First-principles data

rev-vdW-DF2 gives the step in which adsorbed TiCl4 and adsorbed H react to give adsorbed TiCl3 and adsorbed HCl on Si/Ti-terminated Ti5Si3(0001) (remark: this method puts whole depositions too far uphill; the program warned about an electronic state) a reaction energy (each species adsorbed separately) of 1.40 eV.
RPBE//rev-vdW-DF2 predicts that the reaction CoH* → Co* + H* on Co/Si-terminated CoSi2(110) (remark: this method puts whole depositions too far uphill) has a reaction energy (each species adsorbed separately) of -0.15 eV.
r2SCAN+rVV10 predicts that the etch step (*CH2)SiF3 + HF(g) + NH3(g) → *CH3 + NH3(g) + SiF4(g) (HF breaking the last Si-C back bond, with NH3 as the proton's relay) on (101) surface of α-cristobalite SiO2 with a single-silanol density of 4.9 nm⁻² (cell area 1.63 nm²) (remark: not checked against measurements) has a reaction energy (from the separated reactants to the separated products) of -1.02 eV, a reaction energy (from the separated reactants to the separated products, at the best site found) of -1.07 eV, a reaction energy (from the separated reactants to the adsorbed products, before desorption) of -1.74 eV and a desorption energy of both gaseous products of 0.72 eV.
RPBE//rev-vdW-DF2 gives the reaction PH2* → PH* + H* on Al-terminated Ni2Al3(10-11) (remark: not checked against measurements) a reaction energy (each species adsorbed separately) of -0.44 eV.
RPBE//r2SCAN+rVV10 predicts that the ligand transfer F* + Ga(NMe2)3 → NMe2* + GaF(NMe2)2, which hands NMe2 to a top In atom (originally bonded to 3 O and 3 F) on fluorinated In2O3(111) surface of the bixbyite phase at a F coverage of 3.4 nm⁻² (1.78 nm² supercell) (remark: not checked against measurements; its electronic state is in doubt) has a reaction energy (from the separated reactants to the adsorbed products, before desorption) of 1.21 eV.
rev-vdW-DF2 gives the reaction Ru(Me-amd)2(CO)2* → Ru(Me-amd)2(CO)* + CO* on Al/Ru-terminated RuAl(110) (Me-amd: N,N'-dimethylacetamidinate) (remark: this method puts whole depositions too far uphill) a reaction energy (each species adsorbed separately) of -0.70 eV.
rev-vdW-DF2 gives the reaction Al(N(CH3)2)* + H* → Al* + HN(CH3)2* on Al/Cu-terminated η2-CuAl(001) (axes b < c < a) (remark: this method puts whole depositions too far uphill) a reaction energy (each species adsorbed separately) of 0.22 eV.
RPBE//rev-vdW-DF2 gives the bond scission of adsorbed CH2CH2I that gives CH2CHI* and H* on platinum (111) (remark: not checked against measurements) a reaction energy (each species adsorbed separately) of -0.04 eV.
HSE06-D3(BJ)//r2SCAN+rVV10 with a ωB97M-V cluster correction predicts that the etch step (*Ge)GeCl3 + *Ge-Cl → *Ge-*Ge + GeCl4(g), where the two that stay were already bonded before the step (GeCl4 leaving, with a neighbour's Cl; once the site has reacted with 2 HCl) on Ge(111) with one Cl on each top Ge atom (1.25 nm² supercell) (remark: r2SCAN+rVV10 missed its lab check on desorption; includes the strain of a crowded layer) has a reaction energy (to the separated products) of 0.32 eV.
r2SCAN+rVV10//rev-vdW-DF2 predicts that the splitting of cyclo[CH2CH2CH2CHCH2CH2CHCH] into cycloocta-1,5-diene and atomic hydrogen on iridium (100) (all species adsorbed) (cod: 1,5-cyclooctadiene) (remark: not checked against measurements) has a reaction energy (each species adsorbed separately) of -0.64 eV.
ωB97M-V//r2SCAN+rVV10 gives the reaction O-H* + O-SiH(NMe2)2* → (O)2SiH(NMe2)* + HNMe2 (later ligand exchange; following O-H* + SiH(NMe2)3 → O-SiH(NMe2)2* + HNMe2; the grafted Si is bonded to one O of the surface) on hydroxylated α-Al2O3(0001), with 15.3 bridging OH per nm² (1.37 nm² cell) (remark: not checked against measurements) a reaction energy (to the separated products, at the best site found) of 0.20 eV.
HSE06-D3(BJ)//r2SCAN+rVV10 gives the reaction H* + H* → H2(g) (recombinative desorption) at two top atoms that face each other across a trough (In-H and As-H) on otherwise adsorbate-free InAs(110) surface (1.57 nm² supercell) (remark: not checked against measurements) a reaction energy (to the separated products) of -0.36 eV, a reaction energy (to the adsorbed products, before desorption) of -0.47 eV and a desorption energy of the gaseous product of 0.11 eV.
optB88-vdW//rev-vdW-DF2 gives the reaction CH3CHCHNCH3* → CH3CCHNCH3* + H* on Al/Cu-terminated θ-CuAl2(101) (remark: not checked against measurements; the surface itself rearranges) a reaction energy (each species adsorbed separately) of 0.16 eV.
r2SCAN on r2SCAN+rVV10 geometries predicts that the reaction Ta-O + HCl → Ta-Cl + H-O of one molecule with one Ta-O bond in non-crystalline Ta2O5 (at a typical Ta–O–Ta linkage of 135°, breaking bond 1.93 Å, target Ta bonded to 5 O, leaving O to 2 Ta) (remark: the same calculation in r2SCAN+rVV10 missed its lab check on reaction energies; a learned potential made the glass; other bonds change too; the search is unsure in glasses with a metal; the molecule falls apart with no barrier; the attacked bond doesn't fully break) has a reaction energy (from the free gas and the empty glass, negative if favourable) of 1.59 eV.
RPBE//r2SCAN+rVV10 gives the reaction Ta(NMe2)5 → Ta(NMe2)4* + NMe2* (dissociative adsorption) on clean TiN(100) (1.16 nm² supercell) (remark: not checked against measurements; the path was followed in a higher electronic state) a reaction energy (from the separated reactants to the product) of 2.70 eV.
rev-vdW-DF2 gives Rh(cyclo-C(CH2)CHCHCHCH)* → Rh* + cyclo-C(CH2)CHCHCHCH* on Rh(100) (remark: this method puts whole depositions too far uphill; an adsorbate's ring lies on the surface, and has nearly left its metal) a reaction energy (each species adsorbed separately) of -0.04 eV.
r2SCAN on r2SCAN+rVV10 geometries gives the reaction P-O + HCl → P-Cl + H-O of one molecule with one P-O bond in BPSG dielectric containing three boron and two phosphorus atoms per 14 silicon atoms (represented by Si28B6P4O75) (at a single typical bond 1.56 Å long, where the attacked phosphorus has 4 P–O bonds and the leaving oxygen has 1 O–P and 1 O–Si bonds 138° apart) (remark: the same calculation in r2SCAN+rVV10 missed its lab check on reaction energies; the glass is a bond-switching model) a reaction energy (from the free gas and the empty glass, negative if favourable) of 0.86 eV.
optB88-vdW//rev-vdW-DF2 predicts that the reaction NiCl2* → NiCl* + Cl* on Ni-terminated δ-Ni2Si(100) (axes b < a < c) precovered with 5.7 Cl per nm² (supercell area of 1.05 nm²) (remark: this method puts whole depositions too far uphill; an adsorbed state may be short-lived; it may split as it lands) has a reaction energy (each species adsorbed separately) of -0.11 eV.
rev-vdW-DF2 predicts that the reaction Si3H8* → SiH3SiHSiH3* + H* on Si-terminated PtSi(011) (axes b < a < c) precovered with 3.8 CH3 per nm² (supercell area of 1.58 nm²) (remark: not checked against measurements) has a reaction energy (each species adsorbed separately) of -1.33 eV.
RPBE//rev-vdW-DF2 predicts that the step Hf(CH3O)* + H* → Hf* + CH3OH* on Si-terminated HfSi(210) with axes ordered b < c < a (remark: this method puts whole depositions too far uphill) has a reaction energy (each species adsorbed separately) of 1.42 eV.
r2SCAN+rVV10 gives the reaction W-O + NH3 → W-NH2 + H-O of one molecule with one W-O bond in non-crystalline WO3 (representative 1.69 Å W–O bond, attacked W with 6 O neighbours, leaving O with 1 W neighbours) (remark: this method missed its lab check on reaction energies; a learned potential made the glass; its cells are open ones, with large voids; the search is unsure in glasses with a metal; the attacked bond doesn't fully break) a reaction energy (from the free gas and the empty glass, negative if favourable) of 0.08 eV.
r2SCAN on r2SCAN+rVV10 geometries gives the reaction Na-O + NH3 → Na-NH2 + H-O of one molecule with one Na-O bond in amorphous Na2Si2O5 (at one 2.2 Å bond picked for a low transition state and for a low product, with the attacked Na bonded to 3 O, and the leaving O to 1 Si and 2 Na at angles of 87° and 145° to the bond) (remark: the same calculation in r2SCAN+rVV10 missed its lab check on reaction energies; a learned potential made the glass; other bonds change too; the search is unsure in glasses with a metal; includes a lasting rearrangement of the glass) a reaction energy (from the free gas and the empty glass, negative if favourable) of 0.49 eV.
HSE06-D3(BJ)//r2SCAN+rVV10 predicts that the reaction Br* + H* → HBr(g) (recombinative desorption) at two top atoms that face each other across a trough (Si-Br and Ge-H) on otherwise H-passivated Si(110) surface (cell area 1.25 nm²) (remark: not checked against measurements) has a reaction energy (to the separated products) of 2.98 eV.
rev-vdW-DF2 on r2SCAN+rVV10 geometries gives the reaction Si-N + HCl → Si-Cl + H-N of one molecule with one Si-N bond in non-crystalline Si4O5N2 (lowest identified by screening such bonds) (remark: the same calculation in r2SCAN+rVV10 missed its lab check on reaction energies; a learned potential made the glass) a reaction energy (from the free gas and the empty glass, negative if favourable) of -1.21 eV.
RPBE//r2SCAN+rVV10 predicts that the reaction SiH3* → SiH2* + H* (further dissociation; following SiH4 → SiH3* + H*; the grafted Si is bonded to three Ta of the surface) on uncovered Ta(110) surface (1.23 nm² supercell) (remark: not checked against measurements) has a reaction energy of -0.49 eV and a reaction energy (to the product, at the best site found) of -0.87 eV.
RPBE//rev-vdW-DF2 gives the reaction AlH(CH3)2* → Al(CH3)2* + H* on Al/Ir-terminated IrAl(110) precovered with 3.9 Al per nm² (1.02 nm² cell) (remark: this method puts whole depositions too far uphill; it may split as it lands) a reaction energy (each species adsorbed separately) of -0.48 eV.
RPBE//rev-vdW-DF2 gives the reaction Ni(iPr-amd)* → Ni(CH3CH(CH3)NC(CH3)NC(CH3)CH3)* + H* on Al-terminated NiAl(100) (iPr-amd: N,N'-diisopropylacetamidinate) (remark: this method puts whole depositions too far uphill) a reaction energy (each species adsorbed separately) of -0.58 eV.
r2SCAN on r2SCAN+rVV10 geometries predicts that the reaction Hf-O + HBr → Hf-Br + H-O of one molecule with one Hf-O bond in non-crystalline HfSiO4 (at one 1.99 Å bond in a linkage with Hf–O–Si angle 109°, chosen for a low saddle-point energy, nearest neighbours 5 O for the attacked Hf and 1 Si plus 1 Hf for the leaving O) (remark: the same calculation in r2SCAN+rVV10 missed its lab check on reaction energies; a learned potential made the glass; other bonds change too; the search is unsure in glasses with a metal; the attacked bond doesn't fully break) has a reaction energy (from the free gas and the empty glass, negative if favourable) of -0.40 eV.
optB88-vdW//rev-vdW-DF2 gives the bond-breaking step CH3CH2I* → CH2CH2I* + hydrogen adatom on molybdenum (110) with a preadsorbed CO density of 10.7 nm⁻² (supercell area of 1.12 nm²) (remark: not checked against measurements) a reaction energy (each species adsorbed separately) of 1.05 eV.
r2SCAN+rVV10//rev-vdW-DF2 gives the reaction Mo((CH3)3CN)2(CH3NCH2)(N(CH3)2)* → Mo((CH3)3CN)2(N(CH3)2)* + CH3NCH2* on Si-terminated Mo5Si3(110) (remark: this method puts whole depositions too far uphill) a reaction energy (each species adsorbed separately) of -1.67 eV.
r2SCAN+rVV10//rev-vdW-DF2 gives the reaction SiH4* → SiH3* + H* on Si-terminated NiSi2(111) precovered with 1.7 PF3 per nm² (supercell area of 1.15 nm²) (remark: not checked against measurements; an adsorbed state may be short-lived) a reaction energy (each species adsorbed separately) of -1.01 eV.
RPBE//r2SCAN+rVV10 gives the etch step (*C)2SiH2 + H(g) → (*C)SiH2• + *CH (H• breaking the Si-C back bond, from the C side; once the site has reacted with 1 H2) on H/4H-SiC(0001) at a coverage of one H on every surface Si site (cell area 0.98 nm²) (remark: not checked against measurements; on the hexagonally stacked one of this polytype's two terraces; other bonds change too) a reaction energy (from the separated reactants to the product) of -0.41 eV.